Computed values

optB88-vdW gives Al5GaSr (P4mm, No. 99) (remark: doubtful: it includes the strain energy of another functional's geometry) an alloy formation enthalpy from the P4/mmm parent compounds SrGa6 and SrAl6 of -22.65 meV/atom.